DFT results

Task: estimate the SevenNet-0 (machine-learned potential) result for a (110) slab of thortveitite-type indium digermanate (15.9 Å thick).
Answer: surface energy 0.75 J/m2

Q: What does PET-OMAD-S (machine-learned potential) give for Mg4Zn2S3Te3 (Cm, #8)?
A: The transverse speed of sound in a polycrystal is 2.050 km/s and the elastic Debye temperature is 231.3 K.

Q: What does PBEsol give for the (10-10) surface of hcp Hf (P63/mmc) (13.7 Å film)?
A: The work function is 3.99 eV.
In the lab, Hf (P63/mmc) shows a work function of 3.53 eV (Richardson plot, bulk metal, thermionic emission).

Q: What does PBEsol+D3 give for a (001) slab of Li4NF (I4_1/a, #88) (4.9 Å thick)?
A: The surface energy is 1.15 J/m2.

Q: What does PBEsol give for a (010) slab of Zn2CdHg3Te6 (Cm, #8) (6.7 Å thick)?
A: The electron affinity is 3.78 eV.

Q: What does PBEsol give for Si substituting for As in rock-salt AlAs (Fm-3m) (1 in 27) (remark: doubtful)?
A: The density of states within about 0.4 eV of the Fermi level is 0.335 states/eV per atom.

Q: What does PBE+D3(BJ) give for a two-dimensional structure of Sb2SeTe2 (R3m, #160) (1 monolayer) (remark: doubtful)?
A: The ionization energy is 5.40 eV.

Q: What does PBEsol give for Sn4Se7S (P1, #1)?
A: The hole mass (harmonic mean over directions) is 0.344 m_e and the energy of mixing from SnS2 and SnSe2 in the I-42d structure is 1.041 meV/atom.

Task: estimate the PET-OMAD-S (machine-learned potential) result for the (010) surface of YSc4N5 (Immm) (6.9 Å film).
Answer: surface energy 1.25 J/m2

Q: What does PBEsol give for MoSeTe (R3m)?
A: The hole mass (harmonic mean over directions) is 1.058 m_e.

Q: What does PBE give for InB3N4 (P-43m, #215) (remark: doubtful: it includes the strain energy of another functional's geometry)?
A: The formation energy is -0.13 eV/atom.

Task: estimate the r2SCAN result for a (100) slab of YCuAs2 (P4/nmm, #129) (7.7 Å thick).
Answer: density of states within about 0.2 eV of the Fermi level 0.165 states/eV per atom